DFT results

r²SCAN gives Sr2SbCl in R-3m a calculated Kane energy at the minimum direct band gap of 1.49 eV.
r²SCAN predicts that CaNa<sub>2</sub>O<sub>12</sub>P<sub>4</sub> in P4/nbm, #125 (gap: HSE06, wavelength: 589, thickness: 500) has a calculated Kane energy at the minimum direct band gap of 0.00 eV.
r2SCAN+U gives Cu(IO3)2 in P21 a calculated Kane energy at the minimum direct band gap of 0.04 eV, a calculated energy of the absorption threshold above the fundamental gap of 0.05 eV, a 589 nm birefringence of 0.335 and a n(589 nm) of 2.34. As measured, Cu(IO3)2 (P21) has a refractive index of 2 (α, single crystal, at 589 nm, greatest principal value).
r²SCAN predicts that ZnGa2GeN4 in Pmn21 has a calculated Kane energy at the minimum direct band gap of 6.67 eV.